DFT results

[r2SCAN] Cs₂USe₄ (space group #139): hole conductivity effective mass (directional harmonic mean) = 0.678 m0
[BEEF-vdW] CaSn₂Te₃ (space group #164), under biaxial strain of -2% in the (0001) plane: hole conductivity effective mass (directional harmonic mean) = 0.148 m0, strain energy per atom = 5.154 meV atom⁻¹, ⟨σ∥⟩ (tension positive) = -1.210 GPa
[SCAN] Cs₂AlInC₄O₁₂ (space group #2) (remark: doubtful): hole conductivity effective mass (directional harmonic mean) = 5.144 m0
[LDA] Sc₂VAsO₈ (space group #82), +2% uniaxial deformation along [001] (remark: doubtful): hole conductivity effective mass (directional harmonic mean) = 2.528 m0